## cubic RuAl in #221, at the lattice parameters of AlNi
LDA+SOC results
density of electronic states g(E) within roughly 0.2 eV on either side of the Fermi level: 0.649 states/eV per atom
average band velocity magnitude at EF: 6.437 10⁵ m/s

## TaNbMo2 in Cmm2
PBEsol results
mean atomic volume: 16 Å3/atom